Simulation summary

Crystal & Symmetry & Case & Theory & Remark & Result \\
\hline
O$_{4}$SiZr & I4$_{1}$/amd & $\mathrm{Y_{Zr}}$, ground-state configuration in each charge state & HSE06 hybrid DFT & the supercell may bias an open shell's anisotropy; not checked against measurements & (0/-1) charge transition level above the VBM at -1.5% hydrostatic volume change 0.262 eV; (0/-1) charge transition level above the VBM at +1.5% hydrostatic volume change 0.296 eV; defect level E(0/-1) − E$_{v}$, (001) biaxial strain of -2% 0.312 eV; defect level E(0/-1) − E$_{v}$, (001) biaxial strain of +2% 0.240 eV; thermodynamic transition level (0/-1) relative to the valence band maximum, uniaxial stress along [100] giving -1% strain, energetically preferred orientation 0.293 eV; thermodynamic transition level (0/-1) relative to the valence band maximum, uniaxial stress along [100] giving +1% strain, energetically preferred orientation 0.277 eV \\
c-In$_{2}$O$_{3}$ & - & vanadium at the In position, ground-state configuration in each charge state & HSE06 hybrid DFT & the supercell may bias an open shell's anisotropy; not checked against measurements & (+1/0) charge transition level above the VBM at -1.5% hydrostatic volume change 2.346 eV; (+1/0) charge transition level above the VBM at +1.5% hydrostatic volume change 2.290 eV; ε(+1/0) − E$_{VBM}$ at -2% (001) biaxial strain, lowest-energy orientation 2.338 eV; ε(+1/0) − E$_{VBM}$ at +2% (001) biaxial strain, lowest-energy orientation 2.287 eV; thermodynamic transition level (+1/0) relative to the valence band maximum, uniaxial stress along [110] giving -1% strain, energetically preferred orientation 2.325 eV; thermodynamic transition level (+1/0) relative to the valence band maximum, uniaxial stress along [110] giving +1% strain, energetically preferred orientation 2.325 eV \\
GaInO$_{4}$Zn & P2/m & $\mathrm{Al_{Zn}}$–$\mathrm{V_{In}}$, cations ordered, energetically most favourable configuration at each charge & HSE06 hybrid DFT & the supercell may bias an open shell's anisotropy; not checked against measurements & (-1/-2) charge transition level above the VBM at -1.5% hydrostatic volume change 1.277 eV; (-1/-2) charge transition level above the VBM at +1.5% hydrostatic volume change 1.311 eV; defect level E(-1/-2) − E$_{v}$, (001) biaxial strain of -2% 1.362 eV; defect level E(-1/-2) − E$_{v}$, (001) biaxial strain of +2% 1.222 eV; defect level E(-1/-2) − E$_{v}$, uniaxially stressed along [100] to -1% strain 1.309 eV; defect level E(-1/-2) − E$_{v}$, uniaxially stressed along [100] to +1% strain 1.275 eV \\
monoclinic HfO$_{2}$ & - & $\mathrm{Si_{Hf}}$–$\mathrm{N_{i}}$, ground-state configuration in each charge state & HSE06 hybrid DFT & not checked against measurements & (+1/-1) charge transition level above the VBM at -1.5% hydrostatic volume change 2.699 eV; (+1/-1) charge transition level above the VBM at +1.5% hydrostatic volume change 2.631 eV; defect level E(+1/-1) − E$_{v}$, (001) biaxial strain of -2% 2.871 eV; defect level E(+1/-1) − E$_{v}$, uniaxially stressed along [100] to -1% strain 2.667 eV; defect level E(+1/-1) − E$_{v}$, uniaxially stressed along [100] to +1% strain 2.647 eV \\
Ge & - & $\mathrm{Ge_{i}}$, ground-state configuration in each charge state & HSE06 hybrid DFT & - & (+2/0) charge transition level above the VBM at -1.5% hydrostatic volume change 0.297 eV; (+2/0) charge transition level above the VBM at +1.5% hydrostatic volume change 0.301 eV; ε(+2/0) − E$_{VBM}$ at -2% (001) biaxial strain, lowest-energy orientation 0.177 eV; ε(+2/0) − E$_{VBM}$ at +2% (001) biaxial strain, lowest-energy orientation 0.094 eV; thermodynamic transition level (+2/0) relative to the valence band maximum, uniaxial stress along [110] giving -1% strain, energetically preferred orientation 0.217 eV; thermodynamic transition level (+2/0) relative to the valence band maximum, uniaxial stress along [110] giving +1% strain, energetically preferred orientation 0.231 eV \\
ordered Hf$_{0.5}$Zr$_{0.5}$O$_{2}$ & Pc & $\mathrm{Ti_{Hf}}$, ordered alloy, ground-state structure in each charge state & HSE06 hybrid DFT & the supercell may bias an open shell's anisotropy; not checked against measurements & (0/-1) charge transition level above the VBM at -1.5% hydrostatic volume change 3.777 eV; (0/-1) charge transition level above the VBM at +1.5% hydrostatic volume change 3.666 eV; defect level E(0/-1) − E$_{v}$, (001) biaxial strain of -2% 3.815 eV; defect level E(0/-1) − E$_{v}$, (001) biaxial strain of +2% 3.686 eV; defect level E(0/-1) − E$_{v}$, uniaxially stressed along [100] to -1% strain 3.684 eV; defect level E(0/-1) − E$_{v}$, uniaxially stressed along [100] to +1% strain 3.747 eV \\
Si & - & $\mathrm{Al_{i}}$, ground-state configuration in each charge state & HSE06 hybrid DFT & - & (+2/+1) charge transition level above the VBM at -1.5% hydrostatic volume change 0.188 eV; (+2/+1) charge transition level above the VBM at +1.5% hydrostatic volume change 0.184 eV; defect level E(+2/+1) − E$_{v}$, (001) biaxial strain of -2% 0.079 eV; defect level E(+2/+1) − E$_{v}$, (001) biaxial strain of +2% 0.000 eV; defect level E(+2/+1) − E$_{v}$, uniaxially stressed along [110] to -1% strain 0.111 eV; defect level E(+2/+1) − E$_{v}$, uniaxially stressed along [110] to +1% strain 0.143 eV \\
low quartz (O$_{2}$Si) & - & $\mathrm{Ag_{i}}$, ground-state configuration in each charge state & HSE06 hybrid DFT & a doubtful state; not checked against measurements & (+1/-1) charge transition level above the VBM at -1.5% hydrostatic volume change 5.555 eV; (+1/-1) charge transition level above the VBM at +1.5% hydrostatic volume change 5.456 eV; defect level E(+1/-1) − E$_{v}$, (001) biaxial strain of -2% 5.604 eV; thermodynamic transition level (+1/-1) relative to the valence band maximum, uniaxial stress along [100] giving -1% strain, energetically preferred orientation 5.522 eV; thermodynamic transition level (+1/-1) relative to the valence band maximum, uniaxial stress along [100] giving +1% strain, energetically preferred orientation 5.459 eV \\
GaN & - & $\mathrm{Hg_{Ga}}$, ground-state configuration in each charge state & HSE06 hybrid DFT & not checked against measurements & (+1/0) charge transition level above the VBM at -1.5% hydrostatic volume change 0.214 eV; (+1/0) charge transition level above the VBM at +1.5% hydrostatic volume change 0.235 eV; defect level E(+1/0) − E$_{v}$, (001) biaxial strain of -2% 0.002 eV; defect level E(+1/0) − E$_{v}$, (001) biaxial strain of +2% 0.269 eV; thermodynamic transition level (+1/0) relative to the valence band maximum, uniaxial stress along [100] giving -1% strain, energetically preferred orientation 0.167 eV; thermodynamic transition level (+1/0) relative to the valence band maximum, uniaxial stress along [100] giving +1% strain, energetically preferred orientation 0.239 eV \\
β-N$_{4}$Si$_{3}$ & - & $\mathrm{Pt_{Si}}$, ground-state configuration in each charge state & HSE06 hybrid DFT & the supercell may bias an open shell's anisotropy; not checked against measurements & (0/-1) charge transition level above the VBM at -1.5% hydrostatic volume change 2.118 eV; (0/-1) charge transition level above the VBM at +1.5% hydrostatic volume change 2.021 eV; defect level E(0/-1) − E$_{v}$, (001) biaxial strain of -2% 2.025 eV; defect level E(0/-1) − E$_{v}$, (001) biaxial strain of +2% 2.024 eV; thermodynamic transition level (0/-1) relative to the valence band maximum, uniaxial stress along [100] giving -1% strain, energetically preferred orientation 2.076 eV; thermodynamic transition level (0/-1) relative to the valence band maximum, uniaxial stress along [100] giving +1% strain, energetically preferred orientation 2.087 eV \\
MgO & - & $\mathrm{F_{O}}$–$\mathrm{F_{O}}$, ground-state configuration in each charge state & HSE06 hybrid DFT & the pair may not be bound; not checked against measurements & (+2/0) charge transition level above the VBM at -1.5% hydrostatic volume change 6.084 eV; (+2/0) charge transition level above the VBM at +1.5% hydrostatic volume change 5.920 eV; ε(+2/0) − E$_{VBM}$ at -2% (001) biaxial strain, lowest-energy orientation 6.046 eV; ε(+2/0) − E$_{VBM}$ at +2% (001) biaxial strain, lowest-energy orientation 5.785 eV; thermodynamic transition level (+2/0) relative to the valence band maximum, uniaxial stress along [110] giving -1% strain, energetically preferred orientation 5.997 eV; thermodynamic transition level (+2/0) relative to the valence band maximum, uniaxial stress along [110] giving +1% strain, energetically preferred orientation 5.894 eV \\
4H-SiC & P63mc & interstitial Au, in its lowest form at each charge & HSE06 hybrid DFT & not checked against measurements & (+2/+1) charge transition level above the VBM at -1.5% hydrostatic volume change 0.560 eV; (+2/+1) charge transition level above the VBM at +1.5% hydrostatic volume change 0.543 eV; defect level E(+2/+1) − E$_{v}$, (001) biaxial strain of -2% 0.560 eV; defect level E(+2/+1) − E$_{v}$, (001) biaxial strain of +2% 0.472 eV; thermodynamic transition level (+2/+1) relative to the valence band maximum, uniaxial stress along [100] giving -1% strain, energetically preferred orientation 0.512 eV; thermodynamic transition level (+2/+1) relative to the valence band maximum, uniaxial stress along [100] giving +1% strain, energetically preferred orientation 0.517 eV \\